When Ni hopping between interstitial positions in hafnium carbide (HfC) [Fm-3m, #225] is calculated with r2SCAN meta-GGA, the Q_Bader(Ni), lowest-energy state is -0.04 e, the local magnetic moment on Ni in the most stable configuration is 0 Bohr magnetons, the relaxation volume in the lowest-energy state is 15.3 Å³, the minimum Ni-C distance in the ground state is 2.02 Å and the minimum Ni-Hf distance in the ground state is 2.27 Å.
We ran r2SCAN meta-GGA on interstitial Ni in amorphous GeO2 (charge +1, mean over cells' lowest sites) (remark: a learned potential made the glass) and found that its Bader charge on the Ni atom is 0.85 e and its total spin magnetic moment is 1 Bohr magnetons.